r2SCAN+rVV10 gives ordered PbS₀.₅Se₀.₅ (space group P4/nmm) a formation energy of -0.70 eV/atom.
DFT-LDA predicts that Bi1 Br1 Cu1 Mg1 (space group P4/mmm) has a formation energy of -0.18 eV/atom.
DFT (PBEsol) predicts that ordered Ta₀.₄Nb₀.₆P (space group P6̄m2) has a formation energy of -1.06 eV/atom.
DFT-LDA predicts that Al2CS (space group R3m) has a formation energy of -0.51 eV/atom.
DFT (PBE) gives B4 Sc1 V1 (space group Pmmm) a formation energy of -0.81 eV/atom.
DFT-LDA gives C1 O4 Ti1 (space group P6₃mc) (remark: doubtful: it includes the strain energy of another functional's geometry) a formation energy of -2.25 eV/atom.
PET-OMat-S (machine-learned potential) gives Cd3 S1 Se1 Te1 (space group Imm2) a formation energy of -0.56 eV/atom.
optB88-vdW gives N5 Nb1 Ti4 (space group I4/mmm) (remark: doubtful: it includes the strain energy of another functional's geometry) a formation energy of -1.85 eV/atom.
vdW-DF-C09 predicts that CdHgZn2Te4 (space group R3m) (remark: doubtful: it includes the strain energy of another functional's geometry) has a formation energy of -0.22 eV/atom.
PET-OMat-S (machine-learned potential) predicts that Ag2 Co1 Pb1 (space group Fm3̄m) (remark: not the ground state) has a formation energy of 0.48 eV/atom.
DFT (PBEsol) predicts that Ge5HfN8 (space group Pm) (remark: doubtful: it includes the strain energy of another functional's geometry) has a formation energy of -0.38 eV/atom.
DFT-LDA gives Cd2Zn5S6Se (space group R3m) a formation energy of -0.80 eV/atom.
TPSS gives Cd3 Pb1 Se4 (space group Cm) (remark: doubtful: it includes the strain energy of another functional's geometry) a formation energy of -0.50 eV/atom.
PET-OMat-S (machine-learned potential) predicts that Ga4 In3 P7 (space group R3m) has a formation energy of -0.31 eV/atom.
PET-MAD-S 1.6 (machine-learned potential) predicts that C1 Pb1 Si1 Sn1 (space group P3m1) has a formation energy of 0.68 eV/atom.
DFT (PBE) gives Ir1 O8 Ru2 Ti1 (space group P2/m) a formation energy of -1.45 eV/atom.